DFT results

When A-site-ordered perovskite TmCu3Mn4O12 is calculated with r2SCAN, the shear modulus is 115 GPa and the Young's modulus is 296 GPa.